DFT results

Formula & Space group & System & Method & Remark & Result \\
\hline
Ga₄B₃As₇ & R3m, no. 160 & +2% biaxial strain in (0001), no Poisson relaxation & hybrid DFT (HSE06) & - & average nearest-neighbor distance 2.233 Å; shortest As–neighbor distance in the first coordination shell 2.074 Å; longest center-to-vertex distance in the As coordination polyhedron 2.464 Å \\
NiCo4 & I4/mmm & on the lattice of NiCu4 & DFT (r2SCAN) & - & average nearest-neighbor distance 2.510 Å; avg. NN distance at the Co site (12 neighbors) 2.513 Å \\
PtSnTi₂S₈ & P3m1, no. 156 & -2.4% biaxial strain in (0001), no Poisson relaxation & r²SCAN+rVV10 & - & average nearest-neighbor distance 2.430 Å; shortest Pt–neighbor distance in the first coordination shell 2.365 Å; longest center-to-vertex distance in the Pt coordination polyhedron 2.367 Å \\
Hg3STe2 & Imm2 & - & DFT (r2SCAN) & doubtful & average nearest-neighbor distance 2.666 Å; unit-cell edge length b 13.56 Å \\
PbPdZr & F-43m, no. 216 & at the lattice parameters of TiPdPb & hybrid DFT (HSE06) & - & average nearest-neighbor distance 2.703 Å; avg. NN distance at the Zr site (4 neighbors) 2.703 Å \\
Al₃Ag₇ & C2/m, no. 12 & +0.75% [001]/[010] shear strain & DFT (r2SCAN) & - & average nearest-neighbor distance 2.785 Å; shortest Al–neighbor distance in the first coordination shell 2.768 Å; longest center-to-vertex distance in the Al coordination polyhedron 2.974 Å \\
Pt₂SnSSe₅ & P3m1, no. 156 & -3.6% biaxial strain in (0001), no Poisson relaxation & HSE06+D3 & - & average nearest-neighbor distance 2.504 Å; shortest Se–neighbor distance in the first coordination shell 2.454 Å; longest center-to-vertex distance in the Se coordination polyhedron 2.637 Å \\
AgZrSc₄ & P4/mmm, no. 123 & +2.4% biaxial strain in (001), no Poisson relaxation & DFT (r2SCAN) & - & average nearest-neighbor distance 3.108 Å; shortest Zr–neighbor distance in the first coordination shell 3.234 Å; longest center-to-vertex distance in the Zr coordination polyhedron 3.318 Å \\